crystal	symmetry	method	remark	Pugh ratio (K/G)	longitudinal wave speed c_L [km s⁻¹]	speed of sound (transverse waves) [km s⁻¹]	average elastic wave velocity v_m [km s⁻¹]	T_D [K]	glass limit of κ_lat [W/mK]
Y4ZnPSe2	P2/m	r2SCAN	metallic, and in good metals electrons carry most of the heat	1.99	4.85	2.66	2.97	306	0.68
C24H32CuN4O6	P-1	r2SCAN+rVV10	-	2.67	3.95	1.98	2.22	320	1.0